Simulation summary

1. cyclo[CH(SiCl)CHCHCHCH]_ads → Cp_ads + SiCl_ads on IrSi(011) (Si termination, b < a < c): harmonic transition-state theory on r2SCAN+rVV10//rev-vdW-DF2 (remark: the same calculation in rev-vdW-DF2 missed its lab check on barriers) log10 of the forward rate constant in s⁻¹ (200 °C) 4.1, log10 of the forward rate constant in s⁻¹ (300 °C) 5.7, log10 of the forward rate constant in s⁻¹ (400 °C) 6.9, log10 of the backward rate constant in s⁻¹ (300 °C, per site at unit coverages) 8.7
2. amorphous Ga2O3, metal with the most spin at an O vacancy holding one H (charge 0; with one electron trapped on metals): HSE06 on r2SCAN geometries (remark: not checked against measurements; a learned potential made the glass; this method's Ga and In couplings were 30 to 70% too small in two measured radicals; the isotropic part lacks core polarization; such forms are almost never the stable ones; some sites may ionize in a larger cell) isotropic ⁶⁹Ga hyperfine coupling (mean over 23 sites where that is Ga) 2647 MHz, isotropic ⁶⁹Ga hyperfine coupling (lowest of 23 sites where that is Ga) 1015 MHz, isotropic ⁶⁹Ga hyperfine coupling (highest of 23 sites where that is Ga) 4727 MHz, scatter (1σ) of the isotropic ⁶⁹Ga hyperfine coupling (over 23 sites where that is Ga) 1137 MHz, isotropic ⁶⁹Ga hyperfine coupling (mean over the 11 sites where it's bonded to 3 O) 2558 MHz, isotropic ⁶⁹Ga hyperfine coupling (mean over the 5 sites where it's bonded to 3 O and 1 H) 2902 MHz
3. HNMe2 adsorbed on Ru(0001), with a quarter layer of O in hcp hollows (2×2), adsorbed without dissociation, 0.99/nm²: rev-vdW-DF2 (remark: not checked against measurements) adsorption energy (negative if bound) -1.49 eV
4. Ge(111), with one Cl on each top Ge atom, band of the Ge-Cl stretch of Cl bonded to Ge (mixed with the motion of the slab's own bonds; 9 modes per cell), 1.2 nm² cell: r2SCAN+rVV10 (remark: not checked against measurements; this method's intensities are noisy on Si and Ge, and weak ones by twofold or more) infrared intensity (per cell, field normal to the surface) 50 km/mol
5. gas-phase ion-pair formation e⁻ + Te(OH)(OiPr) → Te(OH)⁻ + OiPr⁺ (rearranged) + e⁻: PBE0-D3(BJ)//ωB97X-D3(BJ) (remark: not checked against measurements) thermochemical threshold energy at 0 K 6.22 eV
6. CuBi (space group Pmma), r2SCAN structure, axes b < a < c: r2SCAN + Boltzmann transport with a constant mean free path (remark: this method missed its lab check; without dispersion, so weakly bound layers or chains may lie too far apart; the bands' parts of the mean Hall coefficient nearly cancel, so unequal scattering could change even its sign; so anisotropic that a polycrystal's value can lie far from the mean) ordinary weak-field Hall coefficient at 295 K (negative if electron-like) (field along a) 3.17 ×10⁻¹⁰ m³/C, ordinary weak-field Hall coefficient at 295 K (negative if electron-like) (field along b) -6.58 ×10⁻¹⁰ m³/C, ordinary weak-field Hall coefficient at 295 K (negative if electron-like) (field along c) 1.13 ×10⁻¹⁰ m³/C, ordinary weak-field Hall coefficient at 295 K (negative if electron-like) (averaged over directions) -0.760 ×10⁻¹⁰ m³/C
7. zirconia (space group Pca2_1, orthorhombic), iridium on the zirconium site (Ir_Zr): DD-RSH-CAM zero phonon line (electron capture at charge 0) 3.32 eV, relaxation energy (electron capture at charge 0) 0.98 eV, mean phonon energy (electron capture at charge 0) 77 meV, lower bound on the Huang Rhys factor (electron capture at charge 0) 12.8, classical barrier to nonradiative capture (electron capture at charge 0) 1.38 eV, emission peak if radiative (electron capture at charge 0) 2.33 eV
8. bare W(110), reaction HCOOH → O2CH* + H* (by O-H scission), 1.13 nm² cell, gas at 10 Pa: transition-state theory on rev-vdW-DF2//r2SCAN+rVV10 (remark: this method missed its lab check on sticking probabilities; with estimated vibrations) log10 of the rate constant of the reaction from the adsorbed state in s⁻¹ (250 °C) 8.1
9. gas-phase reaction CF3C(O)CCOH → CF3C(O)CCO + H: r2SCAN-D4//PBE0-D3(BJ) (remark: not checked against measurements) reaction enthalpy at 298 K 254.5 kJ/mol
10. aqueous cleavage of the Si-C bond of Si(OH)3-CH2NH2 (a cluster model of a low-k film, as made or after a plasma) by HF, 3 extra explicit H2O, [etchant] = 1 M, associative pathway: PBE0-D3(BJ)/SMD//B3LYP-D4 (remark: this method missed its lab check) Gibbs energy barrier at 25 °C (largest rise from the reactants or any minimum reached first) 118.6 kJ/mol, log10 of the Eyring rate per bond in s⁻¹ (25 °C, 1 mol/L of etchant) -8.0
11. amorphous In-Ga-Zn oxide (In:Ga:Zn = 2:3:1), O atom (bonded to 4 In at 2.13 to 2.28 Å), defect-free, quenched sample 2: LAK on r2SCAN geometries (remark: such values missed their lab check; a learned potential made the glass) quadrupole coupling C_Q of ¹⁷O 3.78 MHz
12. amorphous indium-zinc oxide (1:3 In:Zn), O atom (neighbours In at 2.05 Å (which has 4 O), Zn at 2.12 Å (4 O), Zn at 2.14 Å (5 O), Zn at 2.19 Å (5 O); 2.74 Å from the defect) at an O vacancy (charge 0; the missing O was bonded to 1 In and 3 Zn; nearest metals In at 1.7 Å, Zn at 1.8 Å, Zn at 1.9 Å, Zn at 2.3 Å and Zn at 3.4 Å): r2SCAN with a full core hole (remark: such values missed their lab check; a learned potential made the glass) shift of the onset of the O K-edge absorption (relative to the same atom without the defect) -0.39 eV, shift of the centroid of the O K-edge absorption (relative to the same atom without the defect) -0.18 eV